DFT results

3C-SiC, point defect Mg_Si, 3C polytype, charge 0, spin 1, about C3v symmetry, nucleus: C with 3 Si at 1.82 Å and 1 Mg at 2.04 Å, 3.44 Å from the atom with the most spin; HSE06 hybrid DFT; principal ¹³C hyperfine coupling constant of smallest magnitude: -2.50 MHz; intermediate-magnitude principal value of the ¹³C hyperfine tensor: -2.50 MHz; largest-magnitude principal value of the ¹³C hyperfine tensor: -3.78 MHz; core spin-polarisation contribution to the ¹³C Fermi contact term: -0.79 MHz